Computed values

compound & symmetry & case & theory & remark & result \\
\hline
CrN2 & P-6m2 & - & DFT (r2SCAN) & - & ΔEf -0.33 eV per atom \\
AlSiTe & R-3m & at 300 K & r2SCAN+rVV10 & - & upper cut-off frequency enclosing 50% of the integrated spectral thermal conductivity κ(ω) 59 1/cm; upper cut-off frequency enclosing 90% of the integrated spectral thermal conductivity κ(ω) 168 1/cm \\
GaAl2N3 & Cc & mobile electrons & r2SCAN + spin-orbit coupling & - & Seebeck coefficient at room temperature and a carrier concentration of 1e+18 cm⁻³ -373 μV K⁻¹; Seebeck coefficient at room temperature and a carrier concentration of 1e+19 cm⁻³ -206 μV K⁻¹; Seebeck coefficient at room temperature and a carrier concentration of 1e+20 cm⁻³ -104 μV K⁻¹; Seebeck coefficient at room temperature and a carrier concentration of 1e+21 cm⁻³ -30 μV K⁻¹ \\
SrYAuTe3 & P2_1/m & p-type carriers & r2SCAN + spin-orbit coupling & The undoped crystal's own electrons and holes change the coefficient by 10 μV/K or more up to 10¹⁸ per cm³ at 600 K and up to 10¹⁹ at 900 K, and the second set's often at heavier doping and lower temperature too. Those values hang on the gap, and on giving electrons and holes the same relaxation time. r2SCAN usually makes a gap too narrow. HSE06 gives these bands a gap of 0.79 eV & maximum power factor divided by relaxation time at room temperature 3.9 ×10¹⁰ W/(m K² s); maximum power factor divided by relaxation time at 600 K 10 ×10¹⁰ W/(m K² s); maximum power factor divided by relaxation time at 900 K 15 ×10¹⁰ W/(m K² s) \\
BiNi2BP2O10 & P2_1/m & - & r2SCAN+U and HSE06 & - & ωLO,max 1192 1/cm \\
K5Li2EuF10 & Pnma & at 300 K & DFT (r2SCAN) & - & phononic part of the thermal conductivity 1.0 W/(m·K); isotope-pure lattice thermal conductivity (LTC) 1.0 W/(m·K); lattice contribution to the thermal conductivity with 100 nm grains 0.98 W/(m·K); lattice contribution to the thermal diffusivity 0.42 mm²/s; volumetric heat capacity at constant volume 2.46 MJ/(m³ K); heat-capacity-weighted relative anharmonic linewidth (% of phonon frequency) 5.5 \\
In2Ti2O7 & C2/m & - & DFT (r2SCAN) & - & r.m.s. amplitude of vibration of oxygen parallel to the a axis at 298 K 0.088 Å; square root of the b-axis mean-square displacement of O at 298 K 0.109 Å; O c-axis RMS displacement at 298 K 0.105 Å \\
orthorhombic FeSi2 & - & - & DFT (r2SCAN) & - & √⟨u²⟩ per Cartesian component for Fe at 298 K 0.049 Å; √⟨u²⟩ per Cartesian component for Si at 298 K 0.058 Å \\
MgZn4S5 & P3m1 & - & DFT (r2SCAN) & - & V/N 20.2 Å^3/atom \\
SrMg2O3 & Immm & - & DFT (r2SCAN) & without LO-TO splitting & highest Γ-point phonon frequency 564 1/cm \\
NaGe3P3 & Pmc2_1 & - & DFT (r2SCAN) & - & ΔE_hull 0.0 meV/atom; cohesive energy (E_coh) 3.49 eV per atom; D_calc 3.48 g/cm^3 \\
Mg2HfZrN4 & P2/m & at 600 K & DFT (r2SCAN) & - & 50% quantile of the κL-weighted phonon frequency distribution for a 100 nm grain size 130 1/cm; 90% quantile of the κL-weighted phonon frequency distribution for a 100 nm grain size 418 1/cm \\